Simulation summary

Q: What does r²SCAN give for Mg₃Si₉B₃₆C (R3m, no. 160)?
A: The ρ_calc is 2.41 g/cc and the atomisation energy per atom is 5.75 eV atom⁻¹.